First-principles data

Calculations on tetragonal Pb₃Se₄Sn₂Te (space group I4mm) with LDA yield a ΔHf of -0.43 eV atom⁻¹. Calculations on NiB (space group Cmcm) (+1.5% uniaxial strain along [001]) with WC yield a density of states within about 0.2 eV of the Fermi energy of 0.283 states/eV per atom and an average Fermi velocity of 4.868 10⁵ m/s. Calculations on a freestanding sheet of ordered In₀.₅Ga₀.₅S (on the lattice of InGaSe2) with r2SCAN+rVV10 (remark: doubtful) yield an electron affinity (EA) of 4.79 eV. With PET-OMat-S (machine-learned potential), we obtain for C15 ZrMo2 (space group Fd-3m) (remark: without LO-TO splitting) a highest phonon wavenumber at q = 0 (without LO–TO splitting) of 322 cm⁻¹.